Calculated properties

We ran hybrid DFT (HSE06) on Pd incorporated on the Rh sublattice (site 4 of 4) in W₂Rh₉Zn intermetallic [P4/mmm] (Pd doping level: 11.1%) and found that its electronic DOS in a window of about ±0.4 eV centered on the Fermi energy is 0.490 states/eV per atom.

When a neutral Cr vacancy defect in L21 CrCo₂Ge (supercell size: 32 atoms) is calculated with DFT (r2SCAN), the average outward displacement of the defect's nearest neighbors is 0.030 Å and the maximum displacement of a host atom from its unrelaxed position is 0.039 Å.

When a (101̄0)-oriented surface of Y₃Pd₂Ga₃Ge (yttrium palladium gallium germanide) [P6̄2m] (19.1 Å thick film) is calculated with DFT-LDA (remark: doubtful: it includes the strain energy of another functional's geometry), the specific surface energy is 1.65 J/m².

When Cd₃HgSe₄ (cadmium mercury selenide) [Pmc2₁] is calculated with hybrid DFT (HSE06), the atomic volume is 29.1 Å³ per atom.

We ran MS1 on Mn incorporated on the Pt sublattice in FeSi-type PtAl (Mn doping level: 3.12%) (remark: doubtful) and found that its total magnetic moment per cell is 3.969 Bohr magnetons.

When a neutral F vacancy defect (site 1 of 3) in KFeAgF₆ (potassium iron silver fluoride) [C2] (27 atoms per supercell, pure elements as reference) is calculated with hybrid DFT (HSE06), the energy of formation is 1.84 eV.

When a neutral Zr vacancy defect (site 3 of 3) in Zr₅C₃Sn₂ [P1̄] (30 atoms per supercell, pure elements as reference) is calculated with MACE-MPA-0 (machine-learned potential), the energy of formation is 4.49 eV.

When Nb incorporated on the Ta sublattice in TiTaCo₂Al₄ intermetallic [Pmm2] (sublattice concentration 1/4) is calculated with AM05, the electronic DOS in a window of about ±0.4 eV centered on the Fermi energy is 0.549 states/eV per atom.

We ran DFT (PBEsol) on N substituting for O (next to 4 Gd) in Gd2Zr2O7 [Fd-3m] (1 in 28) and found that its lattice constant a is 10.51 Å, its average distance from the dopant site to its 4 nearest neighbors is 2.273 Å and its change in cell volume per atom is 0.093 %.

When a (100)-oriented surface of BaAu₂GaSi (barium gold gallium silicide) [P4/nmm] (9.1 Å thick film) is calculated with DFT (r2SCAN) (remark: doubtful), the electronic DOS in a window of about ±0.2 eV centered on the Fermi energy is 0.487 states/eV per atom.

We ran r2SCAN+D3(BJ) on a neutral Sn self-interstitial in Sn₃Pt₂S₁₀ (tin platinum sulfide) [P3̄m1] (45 atoms per supercell, pure elements as reference) (remark: doubtful: the cells may differ in a second way, such as a distortion that only some of them made, so their differences needn't come from the stated change) and found that its energy of formation is 1.33 eV.

When Pd incorporated on the Pt sublattice in SrPtAl₆ intermetallic [P4/mmm] (sublattice concentration 1/4) is calculated with hybrid DFT (HSE06), the electronic DOS in a window of about ±0.4 eV centered on the Fermi energy is 0.243 states/eV per atom.